Formula; Case; Method; Remark; Result
gaseous ZnF2; name: zinc difluoride; G0W0@ωB97X-D3(BJ)//ωB97X-D3(BJ); -; electron binding energy of occupied level 1, numbered downward from the highest with degenerate levels taken together 14.0 eV
gaseous Si(NCO); name: (isocyanato)silicon; G0W0@ωB97X-D3(BJ)//ωB97X-D3(BJ); not checked against measurements; "electron binding energy of occupied level 1, numbered downward from the highest with degenerate levels taken together 7.2 eV; electron binding energy of occupied level 2, numbered downward from the highest with degenerate levels taken together 11.6 eV; electron binding energy of occupied level 3, numbered downward from the highest with degenerate levels taken together 12.0 eV; electron binding energy of occupied level 4, numbered downward from the highest with degenerate levels taken together 12.2 eV; electron binding energy of occupied level 5, numbered downward from the highest with degenerate levels taken together 12.5 eV; electron binding energy of occupied level 6, numbered downward from the highest with degenerate levels taken together 16.3 eV"
gaseous MgEtCl; name: chloro(ethyl)magnesium; G0W0@ωB97X-D3(BJ)//ωB97X-D3(BJ); -; electron binding energy of occupied level 1, numbered downward from the highest with degenerate levels taken together 9.4 eV
gaseous SnH3(CF3); name: trihydrido(trifluoromethyl)tin; G0W0@ωB97X-D3(BJ)//ωB97X-D3(BJ); -; electron binding energy of occupied level 1, numbered downward from the highest with degenerate levels taken together 11.6 eV
gaseous PO2(OH); name: hydroxodioxophosphorus; G0W0@ωB97X-D3(BJ)//ωB97X-D3(BJ); -; "electron binding energy of occupied level 1, numbered downward from the highest with degenerate levels taken together 12.6 eV; electron binding energy of occupied level 2, numbered downward from the highest with degenerate levels taken together 13.1 eV; electron binding energy of occupied level 3, numbered downward from the highest with degenerate levels taken together 13.8 eV; electron binding energy of occupied level 4, numbered downward from the highest with degenerate levels taken together 14.1 eV; electron binding energy of occupied level 5, numbered downward from the highest with degenerate levels taken together 15.1 eV; electron binding energy of occupied level 6, numbered downward from the highest with degenerate levels taken together 16.5 eV"
gaseous InMe(dmae); name: (2-dimethylaminoethoxo)(methyl)indium; G0W0@ωB97X-D3(BJ)//ωB97X-D3(BJ); not checked against measurements; "electron binding energy of occupied level 1, numbered downward from the highest with degenerate levels taken together 6.7 eV; electron binding energy of occupied level 2, numbered downward from the highest with degenerate levels taken together 8.8 eV; electron binding energy of occupied level 3, numbered downward from the highest with degenerate levels taken together 9.0 eV; electron binding energy of occupied level 4, numbered downward from the highest with degenerate levels taken together 9.4 eV; electron binding energy of occupied level 5, numbered downward from the highest with degenerate levels taken together 9.8 eV; electron binding energy of occupied level 6, numbered downward from the highest with degenerate levels taken together 10.0 eV"
gaseous Mn(SiH3)(CO)5; name: pentacarbonyl(silyl)manganese; G0W0@ωB97X-D3(BJ)//ωB97X-D3(BJ); not checked against measurements; "electron binding energy of occupied level 1, numbered downward from the highest with degenerate levels taken together 9.0 eV; electron binding energy of occupied level 2, numbered downward from the highest with degenerate levels taken together 9.3 eV; electron binding energy of occupied level 3, numbered downward from the highest with degenerate levels taken together 9.4 eV; electron binding energy of occupied level 4, numbered downward from the highest with degenerate levels taken together 12.1 eV; electron binding energy of occupied level 5, numbered downward from the highest with degenerate levels taken together 14.7 eV; electron binding energy of occupied level 6, numbered downward from the highest with degenerate levels taken together 15.0 eV"